Calculated properties

- ZrHfO4 (Pc), H–Ti defect pair (H_i–Ti_Hf), polar orthorhombic phase, Hf and Zr in alternate (001) planes, charge -2, spin 1/2, about C1 symmetry, nucleus: Ti with 7 O at 2.05 to 2.51 Å, part of the defect and with the most spin: PBEsol on HSE06 geometries (remark: transition-metal guests' couplings missed their lab check; much of the isotropic part may be the PAW potential's error; the orbital term is left out, and may be large) isotropic HFCC of titanium-47 35.8 MHz